Calculated properties

Task: estimate the optB88-vdW//rev-vdW-DF2 result for the bond-breaking step that turns adsorbed Ti(NH)I2 into adsorbed TiNI2 plus hydrogen adatom on N/Ti-terminated TiN(100) (remark: this method puts whole depositions too far uphill).
Answer: reaction energy (each species adsorbed separately) 0.65 eV

Task: estimate the rev-vdW-DF2 result for the reaction CH3N* → CH3* + N* on Si-terminated Mo3Si(110) (remark: not checked against measurements).
Answer: reaction energy (each species adsorbed separately) 0.27 eV

Task: estimate the r²SCAN on r²SCAN+rVV10 geometries result for the reaction Si-Si + HF → Si-F + H-Si of one molecule with one Si-Si bond in amorphous SiOₓ with x = 1.5 (modelled as Si44O66) (at one 2.37 Å bond picked for a low product, with the attacked Si bonded to 3 O and 1 Si, and the leaving Si to 2 O and 2 Si at angles of 99°, 109° and 117° to the bond) (remark: the same calculation in r2SCAN+rVV10 missed its lab check on reaction energies; the glass is a bond-switching model).
Answer: reaction energy (from the free gas and the empty glass, negative if favourable) -1.81 eV

Task: estimate the RPBE//rev-vdW-DF2 result for the reaction HCO* → CO* + H* on Al/Sc-terminated Al3Sc(111) (remark: not checked against measurements).
Answer: reaction energy (each species adsorbed separately) -0.08 eV

Q: What does r²SCAN+rVV10//rev-vdW-DF2 give for the formation of CH3C(CH2)NH2* and C* from CH3C(C)(CH2)NH2* on the Mo/N-terminated (001) facet of β-phase Mo2N (remark: not checked against measurements)?
A: The reaction energy (each species adsorbed separately) is -0.53 eV.

Q: What does r²SCAN+rVV10//rev-vdW-DF2 give for the reaction W((CH3)3CN)2(N(CH3)2)2* → W((CH3)3CN)2(CH3NCH2)(N(CH3)2)* + H* on W(110) (remark: this method puts whole depositions too far uphill)?
A: The reaction energy (each species adsorbed separately) is -1.29 eV.

Task: estimate the rev-vdW-DF2//r²SCAN+rVV10 result for the reaction N-H* + Hf(OtBu)4 → N-Hf(OtBu)3* + tBuOH (Hf(OtBu)4 = tetrakis(tert-butoxo)hafnium) on (0001) surface of β-Si3N4 with 6.0 OH and 6.0 NH groups per square nanometre (supercell area of 1.50 nm²) (remark: not checked against measurements; the slab has a lower form).
Answer: reaction energy (from the separated reactants to the separated products) -0.04 eV

Q: What does rev-vdW-DF2 give for the dissociation of adsorbed CH2C into adsorbed CHC and H on Mo(321) (remark: not checked against measurements)?
A: The reaction energy (each species adsorbed separately) is -0.71 eV.

Task: estimate the r²SCAN+rVV10//rev-vdW-DF2 result for the reaction CH3N(CH3)CH2C(CH3)O* + O* → CH3N(CH3)CH2C(CH2)O* + OH* on Cu(111) (remark: not checked against measurements).
Answer: reaction energy (each species adsorbed separately) -0.63 eV

Q: What does optB88-vdW//rev-vdW-DF2 give for CH3NH2* dissociation to CH2NH2* + H* over the hexagonal MoSi2(10-11) surface with Si termination (remark: not checked against measurements; the surface itself rearranges)?
A: The reaction energy (each species adsorbed separately) is 0.06 eV.

Task: estimate the r²SCAN+rVV10//rev-vdW-DF2 result for the reaction AlFI* → AlF* + I* on Al-terminated γ-TiAl(110) (remark: this method puts whole depositions too far uphill; the slab's lower magnetic state isn't used).
Answer: reaction energy (each species adsorbed separately) 0.33 eV

Task: estimate the rev-vdW-DF2//r²SCAN+rVV10 result for the reaction O-H* + Ru(dmpd)2 → O-Ru(dmpd)* + Hdmpd (Ru(dmpd)2 = bis(2,4-dimethylpentadienyl)ruthenium) on Mo native oxide, modeled as a-MoO3 with 4.1 OH/nm² (supercell area of 1.46 nm²) (remark: not checked against measurements; one patch of a glass that a learned potential made).
Answer: reaction energy (from the separated reactants to the separated products) -0.13 eV

Task: estimate the optB88-vdW//r²SCAN+rVV10 result for the reaction [C5H7O2]* + MoCl5 → Cl* + [C5H7O2]MoCl4* at a full inhibitor layer of acetylacetone (enol) (bound by Hacac + OH* → C5H7O2* + H2O; 3.1 per nm²), less one molecule per cell, on amorphous Ta2O5 with 4.7 OH/nm² (supercell area of 1.27 nm²) (remark: not checked against measurements; in the adsorbed product the ligand only bridges to the surface; one patch of a glass that a learned potential made; the slab has a lower form).
Answer: reaction energy (from the separated reactants to the adsorbed products) -1.05 eV

Task: estimate the optB88-vdW//rev-vdW-DF2 result for C2H4* dissociation into CH2CH* + H* on ScSi(010) (Sc/Si termination, c < a < b setting) (remark: not checked against measurements).
Answer: reaction energy (each species adsorbed separately) 0.06 eV

Task: estimate the r²SCAN+rVV10 result for the reaction Al-O + NH3 → Al-NH2 + H-O of one molecule with one Al-O bond in vitreous Al2O3 (one typical site: 1.91 Å bond, attacked Al with 5 O neighbors, leaving O with 4 Al neighbors, angles to the bond 91°, 92° and 156°) (remark: this method missed its lab check on reaction energies; a learned potential made the glass; other bonds change too; the search is unsure in glasses with a metal; the attacked bond doesn't fully break).
Answer: reaction energy (from the free gas and the empty glass, negative if favourable) 2.22 eV

Task: estimate the r²SCAN+rVV10//rev-vdW-DF2 result for Ti(CH3)Cl(ads) → Ti(CH3)(ads) + Cl(ads) on Si-terminated C54-phase TiSi2(111) (remark: this method puts whole depositions too far uphill).
Answer: reaction energy (each species adsorbed separately) 0.61 eV

Q: What does rev-vdW-DF2//r²SCAN+rVV10 give for the reaction C2H2(g) → C2H2* (addition to dangling bonds; one C atom bonds to each site) at the two atoms of the upper terrace's last dimer (bare Si and bare Si) on clean Si(001)-(2×1) with rebonded SB steps (surface supercell of 4.73 nm²) (remark: not checked against measurements; the steps were kept buckled, though a level form with spins is lower in some methods)?
A: The reaction energy (from the separated reactants to the product) is -2.74 eV.

Task: estimate the ωB97M-V//r²SCAN+rVV10 result for the reaction O-H* + Hf(OtBu)4 → O-Hf(OtBu)3* + tBuOH (Hf(OtBu)4 = tetrakis(tert-butoxo)hafnium) at a full inhibitor layer of (dimethylamino)trimethylsilane (bound by SiMe3(NMe2) + H* → SiC3H9* + C2H7N; 2.8 per nm²) on amorphous SiO2 with 4.1 OH per nm² (1.45 nm² cell) (remark: not checked against measurements; one patch of a glass that a learned potential made; the slab has a lower form).
Answer: reaction energy (from the separated reactants to the separated products) 0.63 eV

Q: What does r²SCAN+rVV10 give for the reaction Ru(tmm)(CO)3 → Ru(tmm)(CO)2* + CO* (Ru(tmm)(CO)3 = tricarbonyl(trimethylenemethane)ruthenium) at a full inhibitor layer of isopropanol (bound by iPrOH → C3H7O* + ½ H2; 3.8 per nm²), less one molecule per cell, on bare Ru(0001) (1.57 nm² cell) (remark: not checked against measurements; the inhibitors move aside, over an unknown barrier)?
A: The reaction energy (from the separated reactants to the adsorbed products) is -3.23 eV.

Task: estimate the RPBE//rev-vdW-DF2 result for the reaction C6H6* → CHCHCHCHCHCH* on Co(0001) (remark: not checked against measurements).
Answer: reaction energy (each species adsorbed separately) 0.70 eV

Q: What does r²SCAN+rVV10//rev-vdW-DF2 give for the surface reaction Al(CH3)3(ads) + TaI5(ads) → Al(CH3)3I(ads) + TaI4(ads) on Al-terminated Al3Ta(110) (remark: this method puts whole depositions too far uphill)?
A: The reaction energy (each species adsorbed separately) is -0.55 eV.

Task: estimate the ωB97M-V//r²SCAN+rVV10 result for the reaction EtOH → OEt* + H* (by O-H scission; EtOH = ethanol) on amorphous TiO2 with 4.1 OH/nm² (supercell area of 1.46 nm²) (remark: not checked against measurements; one patch of a glass that a learned potential made).
Answer: reaction energy (from the separated reactants to the adsorbed products) -0.58 eV

Q: What does RPBE//rev-vdW-DF2 give for the elementary step *Al(CH3CH(CH2)CH3)(acac) → *Al(CH3CH(CH2)CH3) + *acac on the Al/Ir termination of IrAl(110) (acac: acetylacetonate) (remark: this method puts whole depositions too far uphill)?
A: The reaction energy (each species adsorbed separately) is 0.54 eV.

Task: estimate the r²SCAN+rVV10//rev-vdW-DF2 result for the reaction CHC* → C2* + H* on Si-terminated ZrSi2(021) (axes c < a < b) (remark: not checked against measurements).
Answer: reaction energy (each species adsorbed separately) -0.19 eV

Task: estimate the rev-vdW-DF2 result for the reaction Ru(Cp)* + H* → Ru* + CpH* on Al-terminated RuAl(100) (remark: this method puts whole depositions too far uphill).
Answer: reaction energy (each species adsorbed separately) 1.43 eV

Task: estimate the RPBE//rev-vdW-DF2 result for O2* → 2 O* on the Si-terminated (10-12) surface of NbSi2 (remark: not checked against measurements; the surface itself rearranges).
Answer: reaction energy (each species adsorbed separately) -4.72 eV

Task: estimate the r²SCAN+rVV10//rev-vdW-DF2 result for the dissociation of adsorbed BF2 into adsorbed BF and F on Rh(111) (remark: not checked against measurements; the slab's lower magnetic state isn't used).
Answer: reaction energy (each species adsorbed separately) 0.32 eV

Task: estimate the optB88-vdW//rev-vdW-DF2 result for the reaction NiI2* → NiI* + I* on Ni-terminated δ-Ni2Si(100) (axes b < a < c) (remark: this method puts whole depositions too far uphill).
Answer: reaction energy (each species adsorbed separately) -0.32 eV

Task: estimate the optB88-vdW//rev-vdW-DF2 result for the reaction of an adsorbed hydrogen atom with PtCl* to yield HCl* and an adsorbed platinum atom on the Si-terminated PtSi(011) facet (unit cell with b < a < c) (remark: this method puts whole depositions too far uphill).
Answer: reaction energy (each species adsorbed separately) 1.57 eV

Q: What does r²SCAN+rVV10//rev-vdW-DF2 give for the CH3NCH2* → CH3NCH* + H* step on the Si-terminated IrSi(011) slab (axes b < a < c) (remark: not checked against measurements)?
A: The reaction energy (each species adsorbed separately) is -0.41 eV.

Task: estimate the rev-vdW-DF2 result for HCl* dissociation to Cl* and H* on the Si-terminated CoSi2(111) surface (remark: not checked against measurements).
Answer: reaction energy (each species adsorbed separately) -1.07 eV

Task: estimate the r²SCAN+rVV10//rev-vdW-DF2 result for the reaction Co(cyclo[CCHCHCHCH])* → Co* + cyclo[CCHCHCHCH]* on Co/Si-terminated CoSi(100) (remark: this method puts whole depositions too far uphill; the energy of spin polarization is rev-vdW-DF2's; the slab's lower magnetic state isn't used).
Answer: reaction energy (each species adsorbed separately) 1.53 eV